When ordered WSe1.25Te0.75 [P3m1, No. 156] is calculated with r²SCAN+rVV10+SOC, the m_h* (harmonic average over directions) is 0.656 m₀.
When Cd2HgMgSe4 [Amm2, No. 38] is calculated with MGGAC, the m_h* (harmonic average over directions) is 0.370 m₀.
We ran DFT (LDA) on CaNO2Ta [P4mm, No. 99] and found that its m_h* (harmonic average over directions) is 0.540 m₀.
We ran DFT (r2SCAN) on H4I2MgO2 [C2/m, No. 12] and found that its m_h* (harmonic average over directions) is 0.974 m₀.
When Li2BaCaAs2 [P-3m1] is calculated with DFT (LDA), the m_h* (harmonic average over directions) is 0.170 m₀, the isotropic shear modulus μ (Hill approximation) is 36.29 GPa, the Young's modulus (Voigt–Reuss–Hill average) is 86.84 GPa, the second-order elastic constant C11 is 102.6 GPa and the second-order elastic constant C12 is 20.54 GPa.
We ran DFT (r2SCAN) on GeN2Zn [R-3m, No. 166] and found that its m_h* (harmonic average over directions) is 0.626 m₀.
When Cd3S4SeZn2 [R3m, No. 160] is calculated with DFT (r2SCAN), the m_h* (harmonic average over directions) is 0.427 m₀.
We ran DFT (LDA) on CsI5MgRb2 [Immm, No. 71] (remark: doubtful) and found that its m_h* (harmonic average over directions) is 1.076 m₀.